Computed values

Pd1 Xe35 (11$\bar{2}$1) surface [P$\bar{6}$m2, hexagonal]
functional: r²SCAN+rVV10
surface energy: 0.0 J/m²

Ge1 Tc1 Ti1 [P$\bar{6}$2m, hexagonal], elements: metals
functional: r²SCAN
energy of the cheapest swap of two unlike atoms: 2.01 eV

Ni7 Si1 [Fm$\bar{3}$m, cubic]
functional: r²SCAN
density: 8.68 g/cm³
energy above competing phases: 20 meV/atom
cohesive energy: 4.85 eV/atom
states at Fermi level: 0.85 per eV per atom

Al4 As6 H1 In2 [C2, monoclinic]
functional: r²SCAN+rVV10
density: 4.48 g/cm³
cohesive energy: 3.48 eV/atom
states at Fermi level: 0.418 per eV per atom

Ag1 Cl6 Cu1 Re1 (001) surface [P2$_{1}$, monoclinic], slab: large
functional: the study of adsorption in HSE06+D4 (starting from r²SCAN+rVV10's structures)
adsorption energy of CO by HSE06+D4: -0.53 eV

Hf1 N5 Ti4 [I4/mmm, tetragonal]
functional: r²SCAN
bulk modulus: 284 GPa

Ni1 Si1 W1 [Pnma, orthorhombic]
functional: RPBE
adsorption energy of H by RPBE: -0.59 eV

Ce2ZrN3 [P-3m1]
functional: r²SCAN
bulk modulus: 164 GPa

Be2 Gd2 Mg1 O10 Si2 [P2$_{1}$/c, monoclinic]
functional: r²SCAN+U ΔSCF, scaled to measurement
estimated energy of Ce³⁺'s lowest 4f-5d absorption: 3.34 eV

B6 O12 W1 [R$\bar{3}$, rhombohedral]
functional: r²SCAN, with faces that a learned potential relaxed and DFT didn't
formation energy of a 5 nm particle, from slabs that a learned potential relaxed and DFT didn't: -2.396 eV per atom

Al2 Mg1 O5 Zn1 [P3m1, trigonal]
functional: r²SCAN
formation energy: -2.8 eV per atom

Ba24In15SbP32 [P1]
functional: HSEsol
formation energy: -0.9 eV per atom

Cu1 Li1 Zn4 (001) surface [Amm2, orthorhombic]
functional: the study of adsorption in HSE06 (starting from r²SCAN's structures)
adsorption energy of H by HSE06: -0.16 eV
adsorption energy of CO by HSE06: -0.53 eV
adsorption energy of H less that of CO by HSE06: 0.37 eV

Mn1 Mo2 O12 Sc2 [Pbcn, orthorhombic]
functional: HSE06
calculated band gap: 1.9 eV

Be31 In1 P1 Te31 [P1, triclinic]
functional: HSE06
volume: 22 Å³ per atom

GaIr(BO3)2 [R-3]
functional: r²SCAN
formation energy: -2.0 eV per atom